First-principles data

[GGA-PBEsol] PbPtAs2 in R3m, at 4 GPa: mean atomic volume = 24.7 Å³ per atom
[PET-OMAD-S (machine-learned potential)] B4PAs2Sb in Pmm2, orthorhombic: bulk modulus B = 133 GPa